| Formula | Symmetry | Case | Method | Result |
|---|---|---|---|---|
| Ag5Cu | Amm2 | (010) surface, 7.0 Å film | PBEsol | theoretical band gap 0.00 eV |
| (100)-oriented BaMgO2 surface | P4/nmm | 11.8-Å-thick slab | HSE06 | electron affinity (EA) 1.02 eV |